DFT results

With MACE-MPA-0 (machine-learned potential), we obtain for Ge-site Cd (Cd_{Ge}) in Hf3Ge2 in No. 127 (1 in 12) a substitution energy of 2.35 eV. Calculations on neutral antisite Ti on the Rh sublattice (Ti_{Rh}) (site 1 of 2) in Ti2FeRh2CuAl2 in No. 115 (32-atom cell, from the pure elements) with DFT (PBEsol) yield a formation enthalpy of 2.25 eV. With SevenNet-0 (machine-learned potential), we obtain for Sb-site Ge (Ge_{Sb}) in Sr2Rh5Sb4 in No. 69 (1 in 12) a substitution energy of -0.42 eV. Calculations on a neutral Rb vacancy (V_{Rb}) (site 1 of 3) in CsRb3Cd2Sn2 in No. 6 (32-atom cell) with hybrid DFT (HSE06) (remark: doubtful) yield a total spin magnetic moment of the cell of 1 μB. Calculations on Pd2CoNiGe2 in P-4m2 with hybrid DFT (HSE06) yield a theoretical band gap of 0.00 eV. With rev-vdW-DF2, we obtain for a 2D sheet of HfZr2S3Se3 in No. 8 (1 layer) a directional harmonic mean hole mass ⟨1/mh*⟩⁻¹ of 0.203 m₀. With r2SCAN-L, we obtain for neutral antisite In on the P sublattice (In_{P}) (site 4 of 4) in InAl5P4Sb2 in No. 156 (48-atom cell) a density of states within about 0.4 eV of the Fermi energy of 0.147 states/eV per atom. With r2SCAN+D3(BJ), we obtain for a neutral Rb vacancy (V_{Rb}) in RbNaZnS2 in No. 15 (30-atom cell) (remark: doubtful: the moment doesn't fit the electron count, so bands are partly filled on this k-mesh) a total spin magnetic moment of the cell of 0.797 μB and a maximum site-projected spin moment of 0.062 μB. Calculations on Ti8AgPdZn2 in No. 139 with PET-OMat-S (machine-learned potential) yield a S-wave velocity of the polycrystalline material of 2.728 km/s and a Debye temperature derived from elastic moduli of 356.9 K. With DFT (r2SCAN), we obtain for the (110) surface of Ba8AuIn2 in C2/m (11.2 Å film) a mean nearest-neighbor separation of 3.443 angstrom, a film thickness (nucleus to nucleus) of 10.81 angstrom and a closest atom–atom distance of 3.277 angstrom. With hybrid DFT (HSE06), we obtain for Sc2PtPd in No. 225 (remark: doubtful: it includes the strain energy of another functional's geometry) a ΔHf of -1.25 eV/atom. Calculations on Ti3MoPt in Cmcm with PET-MAD-S 1.6 (machine-learned potential) (remark: without LO-TO splitting) yield a highest optical phonon frequency at Γ of 300 cm⁻¹.